| compound | space group | system | theory | result |
|---|---|---|---|---|
| Co4CuAl5 | #123 | Sn atom occupying an Al lattice site (Sn_Al) (site 1 of 3), 20% Sn | r²SCAN | density of electronic states g(E) within roughly 0.4 eV on either side of the Fermi level 0.475 states/eV per atom |
| CaPt2ZnSi | P4/nmm | neutral Pt-on-Si antisite, 30-atom cell | r²SCAN+SOC | density of electronic states g(E) within roughly 0.4 eV on either side of the Fermi level 0.408 states/eV per atom |
| Ca3Pt7Al2 | #12 | neutral Pt vacancy (V_Pt) (7-fold site), 36-atom cell | GGA-PBEsol | density of electronic states g(E) within roughly 0.4 eV on either side of the Fermi level 0.440 states/eV per atom |
| Sc3Ru2Co | #12 | Fe atom occupying a Ru lattice site (Fe_Ru), 1 in 8 | GGA-PBEsol | density of electronic states g(E) within roughly 0.4 eV on either side of the Fermi level 0.845 states/eV per atom; spin polarization around the Fermi energy -19.37 %; total spin magnetic moment of the cell 1.85 μ_B; largest local spin magnetic moment μ_spin 1.661 μ_B |
| TaNb2WS8 | R3m | Cl substituting for S (site 5 of 8), 1 in 24 | HSEsol | density of electronic states g(E) within roughly 0.4 eV on either side of the Fermi level 0.420 states/eV per atom |
| In2BNP2 | #156 | Si atom occupying a B lattice site (Si_B), 1 in 4 | LDA | density of electronic states g(E) within roughly 0.4 eV on either side of the Fermi level 0.174 states/eV per atom |
| Nb2WMo3 | #65 | - | OFR2 | density of electronic states g(E) within roughly 0.4 eV on either side of the Fermi level 0.549 states/eV per atom |
| Fe3CoNi12 | #38 | - | GGA-PBEsol | density of electronic states g(E) within roughly 0.4 eV on either side of the Fermi level 0.985 states/eV per atom; spin polarization around the Fermi energy -60.76 %; largest local spin magnetic moment μ_spin 2.826 μ_B; energy relative to the composition-weighted average of CoNi3 and FeNi3 in their I4/mmm forms 1.853 meV atom⁻¹ |
| fct CoPt | - | Cr atom occupying a Pt lattice site (Cr_Pt), 25% Cr | SCAN | density of electronic states g(E) within roughly 0.4 eV on either side of the Fermi level 0.996 states/eV per atom; spin polarization around the Fermi energy -23.43 %; total spin magnetic moment of the cell 12.4 μ_B; largest local spin magnetic moment μ_spin 3.294 μ_B |
| BaCa3Pd8 | P3m1 | neutral N interstitial, 36-atom cell | GGA-PBEsol | density of electronic states g(E) within roughly 0.4 eV on either side of the Fermi level 0.448 states/eV per atom |
| anti-CdI2-type Ta2C | - | Zr atom occupying a Ta lattice site (Zr_Ta), 1 in 18 | r²SCAN+SOC | density of electronic states g(E) within roughly 0.4 eV on either side of the Fermi level 0.251 states/eV per atom |
| NbPd5Al | P4/mmm | Zn substituting for Pd (11-fold site), 1 in 20 | GGA-PBEsol | density of electronic states g(E) within roughly 0.4 eV on either side of the Fermi level 0.698 states/eV per atom |